First-principles data

- bare Ru(0001) versus amorphous SiO2 with 4.1 OH per nm², initial uptake of WCl5 with no inhibitor, precursor at 10 Pa: transition-state theory on optB88-vdW//r2SCAN+rVV10 (no better than guessing on published processes) (remark: r2SCAN+rVV10 missed its lab check on sticking probabilities; first steps on ideal surfaces, not a film's selectivity; one patch of a glass that a learned potential made; the slab has a lower form; this approach missed its lab check on selectivity; uptake on Ru(0001) may be too high) log10 of the uptake rate ratio of Ru(0001) to SiO2 at 250 °C 0.1, log10 of the uptake rate ratio of Ru(0001) to SiO2 at 400 °C 0.7, log10 of the uptake rate ratio of Ru(0001) to SiO2 at 550 °C 1.2